Simulation summary

amorphous mixed oxide of indium, gallium and zinc in the atomic proportions 1:3:6, Zn atom (bonded to 5 O; 3.38 Å from the defect) at an O vacancy (charge +2; the missing O was bonded to 2 Ga and 1 Zn; nearest metals Ga at 2.0 Å, Zn at 2.5 Å, Zn at 3.1 Å, Ga at 3.2 Å and Zn at 3.4 Å) / LAK on r2SCAN geometries (remark: such values missed their lab check; a learned potential made the glass; includes a lasting rearrangement of the glass) / quadrupole coupling C_Q of ⁶⁷Zn: -17.6 MHz
amorphous In-Zn oxide (In:Zn = 1:3), Zn atom (bonded to 4 O; 2.71 Å from the defect) at an O vacancy holding two H (charge +2; as one H on metal and a hydroxyl; the missing O was bonded to 4 Zn; nearest metals Zn at 1.9 Å, Zn at 1.9 Å, Zn at 2.1 Å, Zn at 3.2 Å and Zn at 3.4 Å) / HSE06 on r2SCAN geometries (remark: such values missed their lab check; a learned potential made the glass; the sign means little, as η is near 1) / quadrupole coupling C_Q of ⁶⁷Zn: -19.7 MHz
amorphous mixed oxide of indium, gallium and zinc in the atomic proportions 1:4:1, Zn atom (bonded to 4 O at 1.91 to 2.15 Å), melt-quench model no. 8, without defects / r2SCAN with semicore states (remark: such values missed their lab check; a learned potential made the glass) / quadrupole coupling C_Q of ⁶⁷Zn: 36.4 MHz
amorphous oxide of In and Zn in the atomic ratio 1:2, Zn atom (bonded to 4 O at 1.95 to 2.06 Å), melt-quench model no. 7, without defects / LAK on r2SCAN geometries (remark: such values missed their lab check; a learned potential made the glass) / quadrupole coupling C_Q of ⁶⁷Zn: 18.2 MHz
amorphous oxide of Ga and Zn in the atomic ratio 1:5, Zn atom (bonded to 4 O at 1.92 to 2.13 Å), melt-quench model no. 4, without defects / LAK on r2SCAN geometries (remark: such values missed their lab check; a learned potential made the glass) / quadrupole coupling C_Q of ⁶⁷Zn: 21.2 MHz
amorphous mixed oxide of indium, gallium and zinc in the atomic proportions 5:1:3, Zn atom (bonded to 4 O; 3.71 Å from the defect) at an O vacancy with one H 2.4 Å away (charge -1; as H on metal; the missing O was bonded to 2 In, 1 Ga and 1 Zn; the metals nearest to the vacant site are In at 1.5 Å, In at 1.8 Å, Zn at 2.6 Å, Ga at 2.9 Å and Zn at 3.7 Å) / DFT (r2SCAN) (remark: such values missed their lab check; a learned potential made the glass; it may ionize in a larger cell; metals trap two of the electrons, and in HSE06 such forms are almost never as stable as charge +1) / quadrupole coupling C_Q of ⁶⁷Zn: -12.7 MHz / field-gradient asymmetry η: 0.28
amorphous oxide of Ga and Zn in the atomic ratio 5:1, Zn atom (bonded to 5 O; 3.65 Å from the defect) at an O vacancy with one H 2.1 Å away (charge -1; as H on metal; the missing O was bonded to 3 Ga; the metals nearest to the vacant site are Ga at 1.5 Å, Ga at 1.7 Å, Ga at 2.5 Å, Ga at 3.5 Å and Zn at 3.5 Å) / LAK on r2SCAN geometries (remark: such values missed their lab check; a learned potential made the glass; metals trap two of the electrons; the sign means little, as η is near 1) / quadrupole coupling C_Q of ⁶⁷Zn: -21.2 MHz
amorphous mixed oxide of indium, gallium and zinc in the atomic proportions 2:1:3, Zn atom (bonded to 5 O; 3.50 Å from the defect) at an O vacancy (charge +2; the missing O was bonded to 1 In, 1 Ga and 2 Zn; nearest metals Zn at 2.2 Å, Ga at 2.3 Å, Zn at 2.4 Å, In at 2.6 Å and Zn at 3.4 Å) / DFT (r2SCAN) (remark: such values missed their lab check; a learned potential made the glass) / quadrupole coupling C_Q of ⁶⁷Zn: 15.5 MHz / field-gradient asymmetry η: 0.28
amorphous Ga-Zn oxide (Ga:Zn = 1:2), Zn atom (bonded to 4 O; 2.95 Å from the defect) at interstitial H (charge -1; as a hydroxyl; nearest metals Zn at 2.4 Å, Zn at 2.4 Å, Zn at 2.7 Å, Zn at 2.9 Å and Ga at 3.3 Å) / DFT (r2SCAN) (remark: such values missed their lab check; a learned potential made the glass; metals trap two of the electrons, and in HSE06 such forms are almost never as stable as charge +1; includes a lasting rearrangement of the glass) / quadrupole coupling C_Q of ⁶⁷Zn: 18.2 MHz / field-gradient asymmetry η: 0.80
amorphous In-Ga-Zn oxide (In:Ga:Zn = 4:1:1), Zn atom (bonded to 4 O at 1.95 to 2.07 Å), defect-free, quenched sample 5 / r2SCAN with semicore states (remark: such values missed their lab check; a learned potential made the glass) / quadrupole coupling C_Q of ⁶⁷Zn: 27.5 MHz
amorphous mixed oxide of indium, gallium and zinc in the atomic proportions 1:1:2, Zn atom (bonded to 4 O; 2.39 Å from the defect) at interstitial H (charge -1; as a hydroxyl; nearest metals Zn at 2.4 Å, Zn at 2.4 Å, Zn at 2.5 Å, Zn at 2.8 Å and In at 2.9 Å) / DFT (r2SCAN) (remark: such values missed their lab check; a learned potential made the glass; it may ionize in a larger cell; metals trap two of the electrons, and in HSE06 such forms are almost never as stable as charge +1; includes a lasting rearrangement of the glass) / quadrupole coupling C_Q of ⁶⁷Zn: -20.9 MHz / field-gradient asymmetry η: 0.25
amorphous oxide of Ga and Zn in the atomic ratio 2:1, Zn atom (bonded to 4 O at 1.89 to 2.12 Å), melt-quench model no. 6, without defects / LAK on r2SCAN geometries (remark: such values missed their lab check; a learned potential made the glass; the sign means little, as η is near 1) / quadrupole coupling C_Q of ⁶⁷Zn: 17.9 MHz
amorphous oxide of In and Zn in the atomic ratio 2:1, Zn atom (bonded to 3 O; to 4 O without the defect; 3.73 Å from the defect) at interstitial H (charge -1; as a hydroxyl; nearest metals In at 2.4 Å, In at 2.7 Å, In at 2.7 Å, In at 2.8 Å and Zn at 2.8 Å) / HSE06 on r2SCAN geometries (remark: such values missed their lab check; a learned potential made the glass; the structure isn't a minimum in HSE06; it may ionize in a larger cell; metals trap two of the electrons, and in HSE06 such forms are almost never as stable as charge +1) / quadrupole coupling C_Q of ⁶⁷Zn: 13.3 MHz
amorphous mixed oxide of indium, gallium and zinc in the atomic proportions 1:1:4, Zn atom (neighbours O at 1.94, 2.00 and 2.01 Å; H at 1.57 Å; nearest metal Zn at 2.85 Å; 1.57 Å from the defect) at an O vacancy with one H 3.6 Å away (charge -1; as H on metal; the missing O was bonded to 2 In and 2 Zn; the metals nearest to the vacant site are In at 1.8 Å, In at 2.1 Å, Zn at 2.3 Å, Zn at 2.4 Å and In at 3.5 Å) / LAK on r2SCAN geometries (remark: such values missed their lab check; a learned potential made the glass; it may ionize in a larger cell; metals trap two of the electrons, and in HSE06 such forms are almost never as stable as charge +1) / quadrupole coupling C_Q of ⁶⁷Zn: -22.4 MHz / field-gradient asymmetry η: 0.14
amorphous InGaZnO4, Zn atom (bonded to 4 O; 3.92 Å from the defect) at an O vacancy (charge +2; the missing O was bonded to 1 In, 1 Ga and 2 Zn; nearest metals Zn at 2.2 Å, Zn at 2.4 Å, Ga at 2.5 Å, In at 2.6 Å and Ga at 3.5 Å) / LAK on r2SCAN geometries (remark: such values missed their lab check; a learned potential made the glass) / quadrupole coupling C_Q of ⁶⁷Zn: -19.4 MHz
amorphous oxide of Ga and Zn in the atomic ratio 1:1, Zn atom (bonded to 4 O; 3.96 Å from the defect) at interstitial H (charge -1; as H on metal; nearest metals Ga at 1.6 Å, Zn at 2.2 Å, Ga at 2.5 Å, Zn at 2.9 Å and Zn at 3.0 Å) / HSE06 on r2SCAN geometries (remark: such values missed their lab check; a learned potential made the glass; usually not the lowest form at this charge) / quadrupole coupling C_Q of ⁶⁷Zn: -14.4 MHz
amorphous In-Ga-Zn oxide (In:Ga:Zn = 3:2:1), Zn atom (bonded to 4 O at 1.93 to 2.16 Å), defect-free, quenched sample 6 / LAK on r2SCAN geometries (remark: such values missed their lab check; a learned potential made the glass) / quadrupole coupling C_Q of ⁶⁷Zn: 30.2 MHz
amorphous oxide of In and Zn in the atomic ratio 1:5, Zn atom (neighbours O at 1.93, 1.96 and 2.01 Å; H at 1.75 Å; nearest metal Zn at 2.85 Å; 1.75 Å from the defect) at an O vacancy holding one H (charge +1; as H on metal; the missing O was bonded to 2 In and 2 Zn; nearest metals Zn at 2.0 Å, Zn at 2.0 Å, In at 2.2 Å, In at 2.9 Å and Zn at 3.2 Å) / LAK on r2SCAN geometries (remark: such values missed their lab check; a learned potential made the glass) / quadrupole coupling C_Q of ⁶⁷Zn: 7.5 MHz / field-gradient asymmetry η: 0.61
amorphous mixed oxide of indium, gallium and zinc in the atomic proportions 3:1:1, Zn atom (neighbours O at 1.91, 1.93 and 1.94 Å; nearest metal Zn at 3.14 Å; 2.66 Å from the defect) at an O vacancy (charge +2; the missing O was bonded to 3 In and 1 Zn; nearest metals In at 2.2 Å, In at 2.4 Å, Zn at 2.7 Å, In at 2.7 Å and Zn at 2.9 Å) / LAK on r2SCAN geometries (remark: such values missed their lab check; a learned potential made the glass) / quadrupole coupling C_Q of ⁶⁷Zn: 49.7 MHz / field-gradient asymmetry η: 0.21
amorphous mixed oxide of indium, gallium and zinc in the atomic proportions 2:1:2, Zn atom (bonded to 3 O; to 4 O without the defect; 2.49 Å from the defect) at an O vacancy with one H 2.2 Å away (charge -1; as H on metal; the missing O was bonded to 1 In and 3 Zn; the metals nearest to the vacant site are Zn at 1.5 Å, In at 1.9 Å, Zn at 2.4 Å, Zn at 2.5 Å and Zn at 3.7 Å) / LAK on r2SCAN geometries (remark: such values missed their lab check; a learned potential made the glass; metals trap two of the electrons, and in HSE06 such forms are almost never as stable as charge +1) / quadrupole coupling C_Q of ⁶⁷Zn: 46.6 MHz
amorphous oxide of In and Zn in the atomic ratio 1:1, Zn atom (bonded to 5 O; to 4 O without the defect; 3.57 Å from the defect) at an O vacancy with one H 2.0 Å away (charge -1; as H on metal; the missing O was bonded to 3 In and 1 Zn; the metals nearest to the vacant site are Zn at 1.5 Å, In at 2.0 Å, In at 2.3 Å, In at 2.8 Å and In at 3.0 Å) / DFT (r2SCAN) (remark: such values missed their lab check; a learned potential made the glass; it may ionize in a larger cell; metals trap two of the electrons, and in HSE06 such forms are almost never as stable as charge +1) / quadrupole coupling C_Q of ⁶⁷Zn: -7.7 MHz / field-gradient asymmetry η: 0.80
amorphous In-Zn oxide (In:Zn = 5:1), Zn atom (neighbours O at 1.95, 1.97, 2.01 and 2.02 Å; nearest metal Zn at 3.01 Å; 2.14 Å from the defect) at an O vacancy (charge +2; the missing O was bonded to 1 In and 2 Zn; nearest metals Zn at 2.0 Å, Zn at 2.1 Å, In at 2.3 Å, Zn at 3.2 Å and In at 3.6 Å) / DFT (r2SCAN) (remark: such values missed their lab check; a learned potential made the glass) / quadrupole coupling C_Q of ⁶⁷Zn: 33.4 MHz / field-gradient asymmetry η: 0.45
amorphous mixed oxide of indium, gallium and zinc in the atomic proportions 1:2:1, Zn atom (bonded to 5 O; to 4 O without the defect; 3.23 Å from the defect) at an O vacancy (charge 0; the missing O was bonded to 1 In, 1 Ga and 1 Zn; nearest metals In at 1.3 Å, Ga at 1.7 Å, Zn at 3.2 Å, In at 3.4 Å and Zn at 3.5 Å) / DFT (r2SCAN) (remark: such values missed their lab check; a learned potential made the glass; includes a lasting rearrangement of the glass) / quadrupole coupling C_Q of ⁶⁷Zn: 25.4 MHz / field-gradient asymmetry η: 0.55